With r²SCAN, we obtain for P on Si's site with added H near the interface of HfO2/SiO2 on Si0.75Ge0.25(001) strained to Si (3.1 Å into the Si0.75Ge0.25 from interface 1, the upper (001) face of Si0.75Ge0.25 against SiO2) (remark: one site in one model; shallow levels aren't counted; the passivant doesn't stay bonded at the defect) a stable charge state across the Si0.75Ge0.25 band gap of 0.00 e. Calculations on gaseous ZnFCl⁺ (doublet, cation of: chlorofluorozinc) with ωB97X-D3(BJ) yield a Zn–F distance of 1.710 angstrom, a Zn–Cl distance of 2.257 angstrom and a Cl–Zn–F valence angle of 180 degrees. With HSE06 on r2SCAN geometries, we obtain for an O atom (bonded to 4 Zn; 3.78 Å from the defect) at an O vacancy holding two H (charge +2; as one H on metal and a hydroxyl; the missing O was bonded to 3 In; nearest metals In at 2.1 Å, In at 2.2 Å, In at 2.9 Å, Zn at 3.5 Å and In at 3.6 Å) in amorphous In-Zn oxide (In:Zn = 1:5) (remark: such values missed their lab check; a learned potential made the glass) a C_Q(¹⁷O) of 1.75 MHz. Calculations on C2H2 adsorbed on Ru(10-15) with optB88-vdW//rev-vdW-DF2 (remark: the same calculation in rev-vdW-DF2 missed its lab check) yield an adsorption energy E_ads (negative = bound) of -3.09 eV and an energy of formation from CH4(g) and H2(g) of 1.34 eV. With r²SCAN, we obtain for an O atom (bonded to 2 In, 1 Ga and 1 Zn; 3.56 Å from the defect) at interstitial H (charge -1; as a hydroxyl; nearest metals Zn at 2.5 Å, In at 2.7 Å, Ga at 2.7 Å, Ga at 2.9 Å and Ga at 3.0 Å) in amorphous In-Ga-Zn oxide (In:Ga:Zn = 2:1:2) (remark: such values missed their lab check; a learned potential made the glass; it may ionize in a larger cell; metals trap two of the electrons, and in HSE06 such forms are almost never as stable as charge +1; includes a lasting rearrangement of the glass) a C_Q(¹⁷O) of 2.48 MHz and a η (EFG) of 0.53. Calculations on MoO2Cl2 adsorbed on OH-covered m-HfO2(-111) (terminal hydroxyls: 2.3 nm⁻², bridging hydroxyls: 2.3 nm⁻²) (1.31 nm² slab cell, gas phase at 10 Pa) with transition-state theory on optB88-vdW//r2SCAN+rVV10 (remark: not checked against measurements) yield a log10 of the fractional coverage of physisorbed or chemisorbed intact molecules in equilibrium with the gas at 250 °C, not counting reactions of 0.0. Calculations on an O atom (bonded to 2 In and 1 Ga; 3.08 Å from the defect) at an O vacancy holding two H (charge +2; as one H on metal and a hydroxyl; the missing O was bonded to 2 In and 2 Zn; nearest metals In at 2.0 Å, Zn at 2.2 Å, In at 2.4 Å, Zn at 2.7 Å and Zn at 3.1 Å) in non-crystalline In–Ga–Zn oxide with [In]:[Ga]:[Zn] = 3:1:1 with r²SCAN (remark: not checked against measurements; a learned potential made the glass; without the cell's charged background, about 0.2 eV higher per unit of positive charge; with the core hole its sign may differ) yield an initial-state O 1s core-level binding energy shift relative to the O average in the defect-free film of 0.35 eV and an initial-state O 1s core-level binding energy shift relative to the same atom in the defect-free structure of 0.06 eV. With HSE, we obtain for the Ta_Al defect in alpha-alumina (R-3c, rhombohedral) (remark: spin-orbit coupling matters here, and is left out; less sure for a partly filled d or f shell; the host's gap may be too narrow) a transition level ε(2+/+) measured from the VBM of 4.41 eV, a transition level ε(2+/+) measured down from the CBM of 3.70 eV, a transition level ε(+/0) measured from the VBM of 5.50 eV, a transition level ε(+/0) measured down from the CBM of 2.61 eV, a transition level ε(0/-) measured from the VBM of 6.74 eV and a transition level ε(0/-) measured down from the CBM of 1.37 eV. With r²SCAN, we obtain for a free-standing 1.24 nm thick (110) film of CoSi (P213) (24 atomic layers, both faces Si-terminated and cut 0.58 Å above the next Co/Si layer) (remark: not checked against measurements; magnetic here, unlike the bulk, perhaps spuriously) a formation energy per atom relative to the parent bulk crystal at 0 K of 0.222 eV/atom and an excess energy normalized by the nominal surface area at 0 K of 2.09 J/m2. With HSE, we obtain for the Ge_Hf defect in ordered Hf0.5Zr0.5O2 (Pc, monoclinic) (polar orthorhombic phase, Hf and Zr in alternate (001) planes, charge -1, spin 1/2, about C1 symmetry, nucleus: O with 1 Ge at 1.86 Å, 1 Hf at 2.14 Å and 1 Zr at 2.20 Å, 1.86 Å from the atom with the most spin) (remark: this charge is never the stable one) a p contribution to the site's PAW-sphere spin magnetisation of 0.082 electrons. With HSE06 + Boltzmann transport with a constant mean free path, we obtain for Rb3Au7 (Cmmm, orthorhombic) (r2SCAN-relaxed structure, a < c < b) (remark: the same calculation in r2SCAN missed its lab check; so anisotropic that a polycrystal's value can lie far from the mean) an apparent carrier conc. n_Hall at 295 K (from magnitude of avg. RH) of 5.04 ×10²² cm⁻³ and a ratio of Hall mobility to mean free path (in nm) at 295 K of 0.350 cm2/V·s. With GGA-PBEsol, we obtain for wurtzite AlN alloyed with Zn and Hf at 25% and 25% of the cation sites, respectively (fully relaxed, single Al24Zn12Hf12N48 SQS) a static dielectric constant perpendicular to c at fixed strain of 10.98 and a low-frequency dielectric constant for E ∥ c, clamped cell of 18.36.